Computed values

Within r2SCAN on HSE06 geometries, Be in an interstitial position (Be_i) in diamond cubic Si [Fd-3m, #227] (charge +1, spin 1/2, about D3d symmetry, nucleus: Si with 1 Be at 2.30 Å and 4 Si at 2.35 to 2.43 Å, 2.3 Å from the atom with the most spin, mean of 6 alike) (remark: the isotropic part lacks core polarization) is found to have an A_iso(²⁹Si) of 9.06 MHz and a b(²⁹Si) (A∥ = a + 2b) of -1.21 MHz.

An O atom (bonded to 1 In and 2 Ga; 2.91 Å from the defect) at an O vacancy (charge 0; the missing O was bonded to 1 In and 3 Ga; nearest metals Ga at 1.6 Å, Ga at 1.7 Å, Ga at 2.3 Å, In at 2.7 Å and Ga at 3.2 Å) in amorphous In-Ga mixed oxide with a molar In-to-Ga ratio of 1:2 was studied in DFT (r2SCAN) (remark: not checked against measurements; a learned potential made the glass; with the core hole its sign may differ), where its O 1s XPS binding energy shift (initial-state approximation) referenced to the mean of all O sites in the defect-free film equals -0.40 eV and its O 1s BE shift (initial state only, same atom, defective minus pristine) equals -0.16 eV.

Within DD-PBE0 on HSE06 geometries, a substitutional Ni atom (Ni_C) in cubic diamond (C) (charge -2, spin 1, about C3v symmetry) is found to have a N↑ − N↓ summed over all C atoms of 0.88 electrons and a N↑ − N↓ summed over all Ni atoms of 1.12 electrons.

Within LAK on r2SCAN geometries, an O atom (bonded to 3 Ga; 2.44 Å from the defect) at an O vacancy holding one H (charge -1; as H on metal; the missing O was bonded to 3 Ga; nearest metals Ga at 1.9 Å, Ga at 2.0 Å, Ga at 2.2 Å, Ga at 3.0 Å and Ga at 3.2 Å) in amorphous Ga2O3 (remark: such values missed their lab check; a learned potential made the glass; metals trap two of the electrons) is found to have a ¹⁷O quadrupole coupling C_Q (eQV_zz/h) of 4.12 MHz.

Ca migration by the vacancy mechanism in Al3Sc [Pm-3m] (on Al's site, paired with a vacancy of Al) was studied in DFT (r2SCAN) (remark: this method missed its lab check), where its diffusion activation energy at constant vacancy concentration equals 1.00 eV.

Within optB88-vdW//rev-vdW-DF2, NO* → N* + O* on Pt(111) (remark: not checked against measurements) is found to have a ΔE_r (each adsorbed species calculated separately) of -0.05 eV.

Within rev-vdW-DF2, the band of the bend of CH bonded to two C (mixed with the C-C stretch of CH bonded to two C; antisymmetric deformation of CH3 bonded to C; the highest in wavenumber of 7 such; one mode per cell) at the reacting site after the step O-H* + Hf(MeCp)2Me(OMe) → O-Hf(MeCp)2(OMe)* + CH4 on hydroxylated α-Al2O3(0001), with 15.3 bridging OH per nm² (1.4 nm² cell) (remark: such values missed their lab check in r2SCAN+rVV10; the product may have lower forms) is found to have a ν̃_harm of 1384 cm⁻¹.

Within DFT (r2SCAN), an O atom (bonded to 4 In; 2.52 Å from the defect) at an O vacancy holding one H (charge +1; as H on metal; the missing O was bonded to 3 In; nearest metals In at 1.9 Å, In at 2.0 Å, In at 2.1 Å, Zn at 3.5 Å and In at 3.5 Å) in amorphous In-Zn oxide (In:Zn = 5:1) (remark: not checked against measurements; a learned potential made the glass; without the cell's charged background, about 0.2 eV higher per unit of positive charge; with the core hole its sign may differ) is found to have an O 1s XPS binding energy shift (initial-state approximation) referenced to the mean of all O sites in the defect-free film of 0.31 eV and an O 1s BE shift (initial state only, same atom, defective minus pristine) of 0.39 eV.

Within optB86b-vdW, a parallel bilayer of GaSe in AbbA BccB stacking (at +2% biaxial strain, sites lettered from the bottom, anions in capitals) (remark: not checked against measurements) is found to have a ΔV (top vacuum − bottom vacuum) of -21.3 mV, a rigid-layer shear mode frequency of 14.1 cm⁻¹, a LB mode frequency (rigid-layer approximation) of 25.4 cm⁻¹ and an interlayer electrostatic potential difference (top minus bottom, averaged over each layer's atoms) of -22.5 mV.

Within HSE06-D3(BJ)//r2SCAN+rVV10, the reaction Zr* + F* + Hdmae(g) → Zr(dmae)* + HF(g) (dmae = 2-dimethylaminoethoxide) at the added Zr atom (originally bonded to 6 F) on β-ZrF4(100) with one ZrF4 adunit (1.54 nm² cell) (remark: not checked against measurements) is found to have a ΔE of ligand uptake of -1.14 eV.

Within HISS + one-dimensional multiphonon theory with HSE06 coupling, Si-site Ru (Ru_Si) in 4H-SiC (on the hexagonal site of Si, net spin 1 μB at charge +1 and 0 μB at charge 0) (remark: such values missed their lab check badly, and real capture can be far faster) is found to have a hole capture cross section by direct multiphonon emission at 300 K for the defect in charge state 0 of 1.2e-19 cm².

Within harmonic transition-state theory on RPBE//rev-vdW-DF2, CH3C* → CH3* + C* on Si/Ti-terminated Ti5Si3(0001) (remark: the program warned about an electronic state; an adsorbed atom has sunk below the surface; the barrier may be far too high, as the top wasn't joined to the reactant; no saddle, as the path falls straight to the products) is found to have a log10(k_rev/s⁻¹) at 300 °C, per site at unit coverages of -22.3.

O on N's site with added H near the interface of Al2SiO5 on GaN(0001) (4.1 Å into the GaN from interface 1, the Ga face, (0001), of GaN against Al2SiO5) was studied in hybrid DFT (HSE06) (remark: one site in one model; its depth differs with its charge; not checked against measurements), where its energy released on binding a free H atom when E_F lies at the top of the GaN valence band equals 3.24 eV and its energy released on binding a free H atom with the Fermi level in the middle of the GaN band gap equals 1.63 eV.

Within rev-vdW-DF2//r2SCAN+rVV10, the reaction H2O → OH* + H* (dissociative adsorption) on bare Cu(100) (1.01 nm² cell) (remark: not checked against measurements) is found to have a pre-reaction adsorption energy, negative when bound of -0.35 eV, a reaction energy ΔE, separated reactants → product of -0.28 eV and a ΔE_rxn from the separated reactants to the product, at the most favourable site found of -0.36 eV.

Within DFT (LDA), perovskite SrTiO3 with 1 Bi for Sr and 1 Na for Sr in 8 formula units (lowest arrangement found, stress-free, space group Pmm2, pseudocubic axes a ≤ b ≤ c) (remark: not checked against measurements; functionals give different space groups) is found to have an a-axis length of 3.817 angstrom, a unit cell parameter b of 3.843 angstrom, a c lattice parameter of 3.888 angstrom, a V_cell/Z of 57.02 Å³ and an average bond angle at the anions bridging octahedra of 165.8 °.

Fe on Ga's site next to interstitial N in wurtzite GaN [P63mc] (charge 0, spin 2, about Cs symmetry, nucleus: Fe with 5 N at 1.77 to 2.06 Å, part of the defect and with the most spin) was studied in DD-PBE0 on HSE06 geometries (remark: transition-metal guests' couplings missed their lab check; the orbital term is left out, and may be large), where its A_iso(⁵⁷Fe) equals -14.3 MHz and its ⁵⁷Fe dipolar hyperfine parameter A_dip (A∥ = A_iso + 2A_dip) equals -3.64 MHz.